Simulation summary

When AcAs in No. 225 is calculated with HSEsol, the theoretical bandgap is 0.32 eV. We ran perturbation theory (r2SCAN) on Cu2ZnSiTeS3 in No. 8 and found that its electronic relative permittivity ε_el provided to AMSET is 7.7. We ran r2SCAN+rVV10 on SrCa3Al2Ge2O12 in No. 6 (remark: the magnetic order is undecided) and found that its magnetic moment is 0.09 μ_B/atom. We ran r2SCAN+rVV10 on Mg2SeS in No. 166 (temperature: 300) and found that its lattice thermal conductivity along the c axis at 300 K (BTE, r2SCAN) is 5.93 W/(m K) and its increase in lattice thermal conductivity on isotopic purification at 300 K (dispersion-corrected r2SCAN) is 3.4 %. When LaTh3Te4 in P4/mmm is calculated with r2SCAN+rVV10, the mean atomic volume is 28.8 A^3/atom. We ran r²SCAN on the (010) facet of Cu2GeTe3 in No. 62 and found that its VBM depth below vacuum is 4.67 eV. When MoRe3Si4 in No. 146 is calculated with r²SCAN, the formation energy is -0.30 eV/atom. We ran r²SCAN on AlTa2O6 in No. 136 and found that its bulk modulus is 259 GPa. We ran r²SCAN on the (001) facet of W7N in No. 87 and found that its work function is 4.33 eV. We ran r²SCAN on Li3Pt4Ge in No. 65 and found that its mean atomic volume is 13.0 A^3/atom. When LuBi3O6 in No. 146 is calculated with HSEsol, the theoretical bandgap is 3.29 eV. We ran r²SCAN on La2AcPo3 in No. 164 and found that its CIELAB a* − b* is 27.